Ta₅Re₃ (space group P4/mmm, tetragonal) by PET-OMat-S (machine-learned potential) → elastic constant C44 127.9 GPa, Poisson's ratio (Hill average) 0.291, longitudinal speed of sound in a polycrystal 4.823 km/s, transverse speed of sound in a polycrystal 2.618 km/s, elastic Debye temperature 339.0 K
PdAg2Cu3Sn6 (space group P3m1) by vdW-DF-cx → density of states within about 0.4 eV of the Fermi level 0.366 states/eV per atom